{"formula": "ordered Sn₀.₅Si₀.₅O₂(001) surface", "sg": "P4̄2₁m", "case": "11.9 Å slab", "xc": "PBE+D3(BJ)", "remark": "doubtful: it includes the strain energy of another functional's geometry", "E_surf [J m-2]": 2.7}